Calculated properties

Compound; Symmetry; System; Method; Reflectance R at λ = 589 nm [%]; n(589 nm); Im(ñ) at 589 nm; n(193 nm); Im(ñ) at 193 nm
As4PbS8; F-43m; at 4.5 GPa; PBEsol+D3; 40.78; 4.428; 0.665; 1.243; 2.276